First-principles data

1. ZnRh<sub>2</sub>Ba<sub>2</sub> (C2/c): r2SCAN density 7.366 g/cm³, mean distance to the nearest neighbour 2.806 Å, lattice constant a 10.31 Å, lattice constant b 6.073 Å, lattice constant c 8.065 Å, β of the conventional cell 102.9 °
2. Ag<sub>2</sub>SrGeO<sub>4</sub> (I222): mBEEF calculated band gap 0.34 eV